Calculated properties

When SiZr2TiO8 (I-4) is calculated with r2SCAN (remark: doubtful: it includes the strain energy of another functional's geometry), the heat of formation is -3.48 eV atom⁻¹.
When orthorhombic LaLuAl2O6 (lanthanum lutetium aluminum oxide) (Pmma) is calculated with PBE, the volume per atom is 10.7 A^3/atom.
We ran HSE06@PBE on trigonal InGaAlP3 (indium gallium aluminum phosphide) (P3m1) (starting from P3m1 structure 1) and found that its calculated E_gap is 1.71 eV.
We ran PBE+D3(BJ) on cubic CP2 (Pa-3) and found that its heat of formation is 1.34 eV atom⁻¹.
When cubic BTO (Pm-3m) (uniaxial strain ε = +1.5% along [001]) is calculated with rigid-ion Morse (force field), the strain-induced change in total energy is 1.136 meV/atom and the uniaxial stress (+ tensile, − compressive) is 1.869 GPa.
When orthorhombic Ba2BiNbO6 (barium bismuth niobium oxide) (Amm2) is calculated with SevenNet-0 (machine-learned potential), the heat of formation is -2.40 eV atom⁻¹.
When monoclinic AgSbCl4 (C2/m) (+1% equibiaxial strain in (100)) is calculated with vdW-DF-cx (remark: doubtful), the hole effective mass m_h* harmonically averaged over directions is 2.138 mₑ.
We ran MACE-MPA-0 (machine-learned potential) on tetragonal YB5C (P4mm) and found that its single-crystal elastic constant C11 is 375.7 GPa, its single-crystal elastic constant C12 is 66.28 GPa, its single-crystal elastic constant C13 is 32.60 GPa, its single-crystal elastic constant C33 is 312.9 GPa and its single-crystal elastic constant C44 is -14.03 GPa.